CuAgSe2 (#14) | PBEsol+DMFT | calculated energy band gap 0.0 eV
C6F4I2 (#14), +1% biaxial strain parallel to (001) | LDA | calculated energy band gap 3.0 eV